crystal	symmetry	functional	electronic density of states near the Fermi level (within about 0.2 eV) [states/eV per atom]
Al3Mo5	Imm2	optB88-vdW	0.752